At the r2SCAN+rVV10 level, a C atom (bonded to 3 H, and to Al of the surface) of intact adsorbed InMe3 on F/AlN(0001) at θ = 0.75 F per surface Al (coverage 1.00 per nm²) (remark: the slab has an unscreened polarization field; partly dissociated, with a bond stretched by over 18%; at best metastable, as a reacted form is lower; a bond of the surface opens) shows a minimum C–H bond length of 1.09 Å, a longest C–H bond length of 1.10 Å, a r(C_ads–Al_surf) of 2.00 Å and a height relative to the topmost heavy atom of the surface before adsorption of 0.3 Å.
According to r2SCAN+rVV10, a C atom (bonded to 3 H and N; one of 6 alike) of intact adsorbed Al(NMe2)3 on dimerized Si(100) (2×1) fully covered by OH/H pairs, one per dimer, with the OH groups in line along one side of the row (coverage 0.85 per nm²) (remark: the surface is metastable, as it has a lower form; at best metastable, as a reacted form is lower) has a minimum C–H bond length of 1.09 Å, a longest C–H bond length of 1.10 Å, a r(C-N) of 1.45 Å and a height relative to the topmost heavy atom of the surface before adsorption of 3.4 Å.
At the r2SCAN+rVV10 level, a C atom (bonded to 2 H and 2 C; C-C 1.52 to 1.53 Å) of intact adsorbed BuPO3H2 on amorphous SiO2 with 4.1 F per nm² (coverage 0.69 per nm²) (remark: one small patch, and a learned potential made the glass; the surface is metastable, as it has a lower form) shows a minimum C–H bond length of 1.09 Å, a longest C–H bond length of 1.10 Å and a height relative to the topmost heavy atom of the surface before adsorption of -0.3 Å.
According to r2SCAN+rVV10, a C atom (in C2H6Al; bonded to 3 H and Al; one of 2 alike) of the adsorbed product of the step AlMe3 → AlMe2* + Me* on adsorbate-free Co (0001) facet (coverage 1.19 per nm²) (remark: the product may have lower forms) has a minimum C–H bond length of 1.09 Å, a longest C–H bond length of 1.10 Å, a r(C-Al) of 1.97 Å and a height relative to the topmost heavy atom of the surface before adsorption of 3.4 Å.